DFT results

Crystal  Symmetry  Theory  Colour CIELAB (L*)  Colour CIELAB (a*)  Colour CIELAB (b*)  Colour CIELAB (C*)
Hf2GeSb3  P-4m2, tetragonal  r2SCAN  78  -2  1  3
Ti4ZnGa3  Fmmm, orthorhombic  r2SCAN  75  0.00  1  1
Cs2NaSnSb2  Ibam, orthorhombic  r²SCAN+rVV10  63  -2  -5  5
Sr2Ir2Si  C2/c  r2SCAN  72  0.00  -1  1
MgIr2Si  P4/mmm, tetragonal  r2SCAN  74  0.00  5  5
Ag2Ga2Al3  P-1  r2SCAN  91  1  0.00  1
La2Mg3Cu2  C2/m, monoclinic  r2SCAN  84  -3  4  5
Ca3Tl5  Cmcm  r2SCAN  88  0.00  5  5
CaMg3Au4  P4/mmm, tetragonal  r2SCAN  94  -2  0.00  2
NiRu4P3  P63mc, hexagonal  r2SCAN  75  0.00  0.00  0.00
Sr6Bi2NS  Fm-3m, cubic  r²SCAN+rVV10  61  -6  -11  12
Cu3HfTe4  P-43m, cubic  r²SCAN+rVV10  61  -4  -12  12
LaCF  C2/m, monoclinic  r2SCAN  63  2  19  20
La2Al3Si4  Cmce, orthorhombic  r2SCAN  82  1  0.00  1
Ta10SeS3  P4mm  r²SCAN+rVV10  77  -1  8  8
BaMgInGe2  I-4m2, tetragonal  r2SCAN  77  -2  -5  5
Y2PSe  Pmmn, orthorhombic  r2SCAN  45  -7  -17  19
LaSbAs2  Cm, monoclinic  r²SCAN+rVV10  76  -2  0.00  2
Ba5Pd2Zn5  C2/m  r2SCAN  80  4  11  11
Mg8Au2Ge  Immm  r2SCAN  84  -3  -3  4
Ca3MgAg  P21/m, monoclinic  r2SCAN  89  0.00  6  6
Ca3PtGe3  C2/m  r2SCAN  70  0.00  -3  3
PdCd2Ga  P63/mmc, hexagonal  r2SCAN  85  -1  1  2
SrAg6Ge2  P4/mmm, tetragonal  r2SCAN  82  -3  0.00  3
SnNb3Se6  P6322, hexagonal  r2SCAN  68  2  -5  5
Zr3Ti2Ga3  P63/mcm, hexagonal  r2SCAN  78  -3  8  8
Mg2Pt5GaB2  P4/mbm  r2SCAN  79  -1  3  3
silver indium sulfide  Pmn21, orthorhombic  r²SCAN+rVV10  56  -1  4  4
antiperovskite La3AlN  -  r²SCAN+rVV10  79  7  1  8
Ca2Pt3Ga4Sn  P-4m2, tetragonal  r2SCAN  81  -2  6  7
NbRh6Ir2  C2/m, monoclinic  r2SCAN  88  0.00  2  2
CaAuIn2  Cmcm, orthorhombic  r2SCAN  81  0.00  -5  5